Computed values

Crystal	Space group	System	Method	Result
orthorhombic ordered RbIn0.5Ga0.5H2	Pmma	-	HSE06	calculated smallest valence-to-conduction band separation at the same k-point 1.01 eV
trigonal AlMnSi	P3112	spin-paired calculation	PBE	mass density 4.97 g/cm3; E_coh 4.33 eV atom⁻¹